- 4H-SiC (P63mc), interstitial Ag, 4H polytype, charge 0, spin 1/2, about Cs symmetry: DD-PBE0 on HSE06 geometries (remark: this charge is never the stable one) spin population summed over all Ag atoms 0.02 electrons, spin population summed over all C atoms 0.40 electrons, spin population summed over all Si atoms 0.58 electrons